First-principles data

O-substituted Si3Ge (P-4m2, 2.08% of Si atoms replaced, dopant density 7.5×10²⁰ cm⁻³), ordered alloy, periodic array of neutral dopants, site beside 2 Si and 2 Ge, at the undoped r2SCAN lattice, site symmetry mm2, no spin-orbit coupling / HSE06 on r2SCAN geometries (remark: not checked against measurements) / valence-band shift ΔE_v relative to the undoped crystal, aligned at the host cores -0.181 eV / spectral weight retained by the valence band edge 75 % / O share of the VB edge 1.6 %
substitutionally Se-doped InAlP2 (P-4m2, 1.56% of P sites, 3.4×10²⁰ cm⁻³), ordered alloy, periodic array of neutral dopants, at the undoped r2SCAN lattice, no spin-orbit coupling / r2SCAN (remark: not checked against measurements) / valence-band shift ΔE_v relative to the undoped crystal, aligned at the host cores -0.023 eV / spectral weight retained by the valence band edge 98 % / Se share of the VB edge 0.5 % / E_C(doped) − E_C(undoped) with the host cores aligned -0.037 eV / spectral weight retained by the conduction band edge 94 % / Se character at the bottom of the conduction band 2.1 %
heavily doped ZnTe (F-43m) with 1.56% substitution of Zn by Li ([Li] = 2.8×10²⁰ cm⁻³), periodic array of neutral dopants, at the undoped r2SCAN+rVV10 lattice, no spin-orbit coupling / LAK on r2SCAN geometries (remark: not checked against measurements) / valence-band shift ΔE_v relative to the undoped crystal, aligned at the host cores 0.031 eV / spectral weight retained by the valence band edge 98 % / Li share of the VB edge 0.2 % / E_C(doped) − E_C(undoped) with the host cores aligned 0.031 eV / spectral weight retained by the conduction band edge 97 % / Li character at the bottom of the conduction band 0.0 %
crystalline silicon (Fd-3m) with 7.7×10²⁰ cm⁻³ of sulfur impurities occupying 1.56% of the lattice sites, periodic array of neutral dopants, at the undoped r2SCAN lattice, no spin-orbit coupling / HSE06 on r2SCAN geometries (remark: not checked against measurements; its carriers are neither clearly free nor bound) / valence-band shift ΔE_v relative to the undoped crystal, aligned at the host cores -0.093 eV / spectral weight retained by the valence band edge 96 % / S share of the VB edge 1.5 %
heavily doped InSb (F-43m) with 1.56% substitution of In by Ge ([Ge] = 2.3×10²⁰ cm⁻³), periodic array of neutral dopants, at the undoped r2SCAN+rVV10 lattice, no spin-orbit coupling / LAK on r2SCAN geometries (remark: not checked against measurements; its carriers are neither clearly free nor bound) / valence-band shift ΔE_v relative to the undoped crystal, aligned at the host cores -0.015 eV / spectral weight retained by the valence band edge 99 % / Ge share of the VB edge 0.2 %
Sc-substituted AlN (P63mc, Al-site dopant fraction 2.78%, dopant concentration 1.3×10²¹ cm⁻³), periodic array of neutral dopants, at the undoped r2SCAN lattice, no spin-orbit coupling / HSE06 on r2SCAN geometries (remark: not checked against measurements) / valence-band shift ΔE_v relative to the undoped crystal, aligned at the host cores -0.049 eV / spectral weight retained by the valence band edge 99 % / Sc share of the VB edge 1.0 % / E_C(doped) − E_C(undoped) with the host cores aligned 0.005 eV / spectral weight retained by the conduction band edge 99 % / Sc character at the bottom of the conduction band 0.6 %
cubic ZnS (F-43m) with Al on 1.56% of the Zn sites (4.0×10²⁰ cm⁻³), periodic array of neutral dopants, at the undoped r2SCAN lattice, no spin-orbit coupling / r2SCAN (remark: not checked against measurements) / valence-band shift ΔE_v relative to the undoped crystal, aligned at the host cores -0.025 eV / spectral weight retained by the valence band edge 96 % / Al share of the VB edge 0.0 % / E_C(doped) − E_C(undoped) with the host cores aligned -0.037 eV / spectral weight retained by the conduction band edge 99 % / Al character at the bottom of the conduction band 0.9 %
Si-doped diamond (Fd-3m) with [Si] = 1.4×10²¹ cm⁻³ (0.781 at.% on C sites), periodic array of neutral dopants, at the undoped r2SCAN lattice, no spin-orbit coupling / LAK on r2SCAN geometries (remark: not checked against measurements) / valence-band shift ΔE_v relative to the undoped crystal, aligned at the host cores 0.077 eV / spectral weight retained by the valence band edge 96 % / Si share of the VB edge 2.2 % / E_C(doped) − E_C(undoped) with the host cores aligned -0.025 eV / spectral weight retained by the conduction band edge 98 % / Si character at the bottom of the conduction band 2.6 %
diamond (Fd-3m) with Te on 0.781% of the C sites (1.4×10²¹ cm⁻³), periodic array of neutral dopants, at the undoped r2SCAN lattice, site symmetry 3m, no spin-orbit coupling / TASK on r2SCAN geometries (remark: not checked against measurements; another form is close in energy, and other methods may prefer it) / valence-band shift ΔE_v relative to the undoped crystal, aligned at the host cores 0.045 eV / spectral weight retained by the valence band edge 94 % / Te share of the VB edge 3.2 %
2H-phase MoS2 (P63/mmc) with 3.12% V-for-Mo substitution (dopant concentration 5.8×10²⁰ cm⁻³), bulk layered crystal, periodic array of neutral dopants, at the undoped r2SCAN+rVV10 lattice, no spin-orbit coupling / LAK on r2SCAN+rVV10 geometries (remark: not checked against measurements) / valence-band shift ΔE_v relative to the undoped crystal, aligned at the host cores 0.075 eV / spectral weight retained by the valence band edge 97 % / V share of the VB edge 5.0 % / E_C(doped) − E_C(undoped) with the host cores aligned 0.032 eV / spectral weight retained by the conduction band edge 98 % / V character at the bottom of the conduction band 1.3 %
Be-doped BP (F-43m, 6.25% of B sites substituted, 2.7×10²¹ cm⁻³), periodic array of neutral dopants, at the undoped r2SCAN lattice, no spin-orbit coupling / TASK on r2SCAN geometries (remark: not checked against measurements) / valence-band shift ΔE_v relative to the undoped crystal, aligned at the host cores 0.281 eV / spectral weight retained by the valence band edge 93 % / Be share of the VB edge 4.2 % / E_C(doped) − E_C(undoped) with the host cores aligned 0.190 eV / spectral weight retained by the conduction band edge 97 % / Be character at the bottom of the conduction band 1.6 %
heavily doped AlAs (F-43m) with 3.12% substitution of As by O ([O] = 6.8×10²⁰ cm⁻³), periodic array of neutral dopants, at the undoped r2SCAN lattice, site symmetry 3m, no spin-orbit coupling / HSE06 on r2SCAN geometries (remark: not checked against measurements) / valence-band shift ΔE_v relative to the undoped crystal, aligned at the host cores -0.030 eV / spectral weight retained by the valence band edge 89 % / O share of the VB edge 0.5 % / E_v(minority spin) − E_v(majority spin) 0.013 eV / E_C(doped) − E_C(undoped) with the host cores aligned 0.058 eV / spectral weight retained by the conduction band edge 89 %
heavily doped InAs (F-43m) with 3.12% substitution of As by Cl ([Cl] = 5.6×10²⁰ cm⁻³), periodic array of neutral dopants, at the undoped r2SCAN+rVV10 lattice, site symmetry mm2, no spin-orbit coupling / r2SCAN (remark: not checked against measurements; the host is distorted throughout the cell) / valence-band shift ΔE_v relative to the undoped crystal, aligned at the host cores -0.065 eV / spectral weight retained by the valence band edge 86 % / Cl share of the VB edge 0.6 %
InAlP2 (P-4m2) at a substitutional Be doping level of 1.4×10²¹/cm³ (12.5% of In positions), ordered alloy, periodic array of neutral dopants, at the undoped r2SCAN lattice, no spin-orbit coupling / TASK on r2SCAN geometries (remark: not checked against measurements) / valence-band shift ΔE_v relative to the undoped crystal, aligned at the host cores 0.097 eV / spectral weight retained by the valence band edge 96 % / Be share of the VB edge 0.9 % / E_C(doped) − E_C(undoped) with the host cores aligned 0.115 eV / spectral weight retained by the conduction band edge 98 % / Be character at the bottom of the conduction band 2.3 %
InP (F-43m) with N on 1.56% of the P sites (3.1×10²⁰ cm⁻³), periodic array of neutral dopants, at the undoped r2SCAN+rVV10 lattice, no spin-orbit coupling / LAK on r2SCAN geometries (remark: not checked against measurements) / valence-band shift ΔE_v relative to the undoped crystal, aligned at the host cores -0.010 eV / spectral weight retained by the valence band edge 98 % / N share of the VB edge 0.6 % / E_C(doped) − E_C(undoped) with the host cores aligned -0.360 eV / spectral weight retained by the conduction band edge 57 % / N character at the bottom of the conduction band 5.0 %
chlorine-doped 2H-MoSe2 (P63/mmc) at a doping level of 3.2×10²⁰ atoms/cm³ (1% Se-site substitution), bulk layered crystal, periodic array of neutral dopants, at the undoped r2SCAN+rVV10 lattice, site symmetry 3m, no spin-orbit coupling / TASK on r2SCAN+rVV10 geometries (remark: not checked against measurements; another form is close in energy, and other methods may prefer it; its carriers are neither clearly free nor bound) / valence-band shift ΔE_v relative to the undoped crystal, aligned at the host cores -0.011 eV / spectral weight retained by the valence band edge 99 % / Cl share of the VB edge 0.1 % / E_v(minority spin) − E_v(majority spin) 0.018 eV
4H-SiC (P63mc) with Tl on 1.56% of the C sites (7.6×10²⁰ cm⁻³), periodic array of neutral dopants, site beside 4 Si (hexagonal), at the undoped r2SCAN lattice, site symmetry 3m, no spin-orbit coupling / TASK on r2SCAN geometries (remark: not checked against measurements; another form is close in energy, and other methods may prefer it) / valence-band shift ΔE_v relative to the undoped crystal, aligned at the host cores -0.117 eV / spectral weight retained by the valence band edge 86 % / Tl share of the VB edge 0.6 % / E_v(minority spin) − E_v(majority spin) 0.011 eV / E_C(doped) − E_C(undoped) with the host cores aligned 0.008 eV / spectral weight retained by the conduction band edge 93 %
anatase TiO2:Ge (I41/amd) with Ge_Ti on 1.56% of Ti sites, 4.6×10²⁰ cm⁻³, periodic array of neutral dopants, at the undoped r2SCAN lattice, no spin-orbit coupling / r2SCAN (remark: not checked against measurements) / valence-band shift ΔE_v relative to the undoped crystal, aligned at the host cores 0.002 eV / spectral weight retained by the valence band edge 100 % / Ge share of the VB edge 0.0 % / E_C(doped) − E_C(undoped) with the host cores aligned 0.022 eV / spectral weight retained by the conduction band edge 98 % / Ge character at the bottom of the conduction band 0.0 %
InGaZnO4 (R3m) with Pb on 11.1% of the In sites (1.4×10²¹ cm⁻³), crystal with Ga and Zn in separate layers, periodic array of neutral dopants, at the undoped r2SCAN lattice, no spin-orbit coupling / LAK on r2SCAN geometries (remark: not checked against measurements; its carriers are neither clearly free nor bound) / valence-band shift ΔE_v relative to the undoped crystal, aligned at the host cores 0.007 eV / spectral weight retained by the valence band edge 99 % / Pb share of the VB edge 0.0 % / E_v(minority spin) − E_v(majority spin) 0.007 eV
heavily doped AlSb (F-43m) with 3.12% substitution of Sb by C ([C] = 5.4×10²⁰ cm⁻³), periodic array of neutral dopants, at the undoped r2SCAN+rVV10 lattice, no spin-orbit coupling / TASK on r2SCAN geometries (remark: not checked against measurements) / valence-band shift ΔE_v relative to the undoped crystal, aligned at the host cores 0.062 eV / spectral weight retained by the valence band edge 95 % / C share of the VB edge 0.8 % / E_C(doped) − E_C(undoped) with the host cores aligned 0.008 eV / spectral weight retained by the conduction band edge 85 % / C character at the bottom of the conduction band 3.1 %